First-principles data

When MnTaTe$_5$ (Cmcm) is calculated with r2SCAN+rVV10, the electrons per atom (filled shells, Te 5p) is 4.2 and the band centre from the Fermi level (filled shells, Te 5p) is -3.08 eV.
When Hf2TiSe4 (C2/m) is calculated with DFT-r2SCAN, the log moment slope with log volume is 1.82 and the hydrostatic bulk modulus is 70.6 GPa.